[InF(OH)(H2O)4]⁺ in aqueous solution, geometry: octahedral, multiplicity: 1 | ωB97M-V/SMD//B3LYP-D4 with no outer waters | IAO partial charge of In 1.68 e | IAO atomic charge of the fluorine ligand -0.72 e | mean IAO partial charge on the H₂O ligands 0.17 e | hydroxide ligand IAO charge -0.62 e | net atomic charge of the most positive H from IAO population analysis 0.441 e
[InF4(H2O)2]⁻(aq), geometry: octahedral, multiplicity: 1 | ωB97M-V/SMD//B3LYP-D4 with no outer waters | IAO partial charge of In 1.67 e | mean IAO partial charge on the F ligands -0.74 e | mean IAO partial charge on the H₂O ligands 0.14 e | net atomic charge of the most positive H from IAO population analysis 0.433 e
[In(C2O4)(H2O)4]⁺ in aqueous solution, octahedral, singlet, ligand bound by 2 carboxyl O; ligand, in any protonation state: oxalate | ωB97M-V/SMD//B3LYP-D4 with no outer waters | IAO partial charge of In 1.71 e | intrinsic atomic orbital charge on the oxalate ligand -1.47 e | mean IAO partial charge on the H₂O ligands 0.19 e | net atomic charge of the most positive H from IAO population analysis 0.450 e
aqueous-phase [In(HSO4)(H2O)5]2+, octahedral, singlet, ligand bound by 1 sulfuryl O, protonated at sulfuryl O; ligand, in any protonation state: sulfate | ωB97M-V/SMD//B3LYP-D4 with no outer waters | IAO partial charge of In 1.72 e | intrinsic atomic orbital charge on the hydrogen sulfate ligand -0.66 e | mean IAO partial charge on the H₂O ligands 0.19 e | net atomic charge of the most positive H from IAO population analysis 0.452 e
aqueous-phase [In(NO3)(H2O)5]2+, octahedral, singlet, ligand bound by 1 O; ligand, in any protonation state: nitrate | ωB97M-V/SMD//B3LYP-D4 with no outer waters | IAO partial charge of In 1.73 e | NO3 ligand charge (IAO) -0.70 e | mean IAO partial charge on the H₂O ligands 0.19 e | net atomic charge of the most positive H from IAO population analysis 0.451 e
[In(NH3)(H2O)5]³⁺ dissolved in water, geometry: octahedral, multiplicity: 1 | ωB97M-V/SMD//B3LYP-D4 with no outer waters | IAO partial charge of In 1.75 e | intrinsic atomic orbital charge on the ammonia ligand 0.28 e | mean IAO partial charge on the H₂O ligands 0.19 e | net atomic charge of the most positive H from IAO population analysis 0.448 e
aqueous-phase [In(C5H7O2)(H2O)4]2+, octahedral, singlet, ligand bound by 2 carbonyl O; ligand, in any protonation state: acetylacetonate | ωB97M-V/SMD//B3LYP-D4 with no outer waters (remark: a structure keeps a stray imaginary mode) | IAO partial charge of In 1.69 e | intrinsic atomic orbital charge on the acetylacetonate ligand -0.44 e | mean IAO partial charge on the H₂O ligands 0.19 e | net atomic charge of the most positive H from IAO population analysis 0.448 e